DFT results

We ran HSEsol on a sheet of NbFeS5 (No. 11) (N = 2 layers) (remark: doubtful: this k-mesh is coarse for a metal) and found that its work function Φ is 4.97 eV. We ran AM05 on the (10-10) surface of TaCrAlC (P63mc) (7.7 Å film) (remark: doubtful) and found that its work function Φ is 3.92 eV. When a (110)-oriented Ti3Co2Cu surface (No. 123) (t_film = 8.3 Å) is calculated with DFT (PBEsol), the work function Φ is 4.04 eV. We ran DFT (r2SCAN) on a (11-20)-oriented RhNiCu2 surface (No. 166) (t_film = 5.1 Å) and found that its work function Φ is 4.40 eV. We ran r2SCAN+rVV10 on the (100) surface of Ti2Co2Cu (P4/mbm) (6.7 Å film) and found that its work function Φ is 3.80 eV. When a (110)-oriented AuCu surface (No. 141) (t_film = 12.0 Å) is calculated with rev-vdW-DF2, the work function Φ is 5.05 eV. We ran DFT-LDA on the (010) surface of VNiGe (P21/m) (6.1 Å film) and found that its work function Φ is 4.87 eV. We ran SG4 on the (311) surface of L12 Pt3In (Pm-3m) (4.8 Å film) and found that its work function Φ is 4.73 eV. When the (010) surface of Hf3NbCN2 (Imm2) (9.0 Å film) is calculated with r2SCAN+SOC, the work function Φ is 3.09 eV. When a (10-10)-oriented MgSc2B6 surface (No. 191) (t_film = 9.3 Å) is calculated with DFT (PBEsol), the work function Φ is 3.87 eV. When the (010) surface of AuAg5Zn6 (Cmmm) (19.7 Å film) is calculated with DFT (PBEsol), the work function Φ is 4.70 eV. We ran hybrid DFT (HSE06) on a (010) film of Sc3Sb2Te (about 12 Å thick ({110} on the underlying cubic axes), with As for the outermost Sb) and found that its work function Φ is 3.68 eV. When a (10-10)-oriented Co3Si2 surface (No. 164) (t_film = 9.7 Å) is calculated with HISS, the work function Φ is 4.55 eV. When the (11-20) surface of Ru2PtNi (R3m) (4.0 Å film) is calculated with SOGGA, the work function Φ is 4.69 eV. We ran DFT (r2SCAN) on the (100) surface of HfCoGe (Pnma) (6.4 Å film) and found that its work function Φ is 4.65 eV. When a (010)-oriented Co2Pt2Cu surface (No. 44) (t_film = 3.6 Å) is calculated with GAM, the work function Φ is 4.60 eV.